{"compound": "ZrVF6", "space_group": "Fm-3m", "method": "PBE+U", "largest on-site spin moment [μB]": 2.654}
{"compound": "Hf₂NbTi₃C₆", "space_group": "C2/m, monoclinic", "system": "biaxially strained by -3.6% in the (001) plane", "method": "DFT-PBE", "average volume per atom [Å³ per atom]": 10.6}
{"compound": "ordered Mg₀.₅Zn₀.₅O", "space_group": "P3m1, trigonal", "system": "ε_[0001] = -3%, uniaxial", "method": "PET-OMat-S (machine-learned potential)", "average volume per atom [Å³ per atom]": 12.2}
{"compound": "InGa3Te2Se2", "space_group": "P3m1", "method": "vdW-DF", "calculated energy gap [eV]": 0.42}
{"compound": "InTe", "space_group": "P63/mmc", "system": "on the lattice of InSe", "method": "PBE+D3(BJ)", "lowest zone-center optical phonon frequency (negative if imaginary) [cm⁻¹]": 18.23}
{"compound": "KNbO3", "space_group": "Pm-3m", "method": "MACE-MPA-0 (machine-learned potential)", "incompressibility [GPa]": 159, "experiment": "KNbO3 (orthorhombic, Amm2): bulk modulus = 143 GPa (300 K, isothermal, Murnaghan fit up to 12 GPa, X-ray diffraction under pressure)"}
{"compound": "Pb2HfTiS6", "space_group": "Amm2", "method": "DFT-PBEsol", "calculated minimum vertical band gap [eV]": 0.959}
{"compound": "Ta3Nb3C4", "space_group": "P3m1", "method": "DFT-PBEsol", "remark": "doubtful: the average over energy may be far from the value at the Fermi level itself, and can even change the other way", "near-Fermi-level density of states (DOS, window half-width ≈ 0.2 eV) [states/eV per atom]": 0.642}
{"compound": "Au₃CuSn₄", "space_group": "P2/m, monoclinic", "system": "+3% axial strain along [001] at fixed cross-section", "method": "PBEsol+D3(BJ)", "near-Fermi-level density of states (DOS, window half-width ≈ 0.2 eV) [states/eV per atom]": 0.348}
{"compound": "Ti₁₂In₂TlSn", "space_group": "P6̄m2, hexagonal", "system": "ε_[0001] = +2.25%, uniaxial", "method": "DFT-PBEsol", "unit-cell edge length a [angstrom]": 5.808, "length of lattice vector c [angstrom]": 9.678, "density [g/cm3]": 6.621, "average distance from each atom to its closest neighbor [angstrom]": 2.884, "shortest Sn–X distance (X in the first shell) [angstrom]": 2.904, "distance from tin to the furthest atom in its first coordination sphere [angstrom]": 2.934}
{"compound": "HfSSe", "space_group": "P2/m, monoclinic", "method": "PET-MAD-S 1.6+D3(BJ) (machine-learned potential)", "Hill shear modulus [GPa]": 22.66, "Young's modulus (Voigt–Reuss–Hill average) [GPa]": 55.43}
{"compound": "ordered W₀.₅Mo₀.₅Te₂", "space_group": "P6̄m2, hexagonal", "system": "-2.4% biaxial strain in (0001), no Poisson relaxation", "method": "rev-vdW-DF2", "remark": "doubtful", "E_strained − E_unstrained [meV/atom]": 15.53}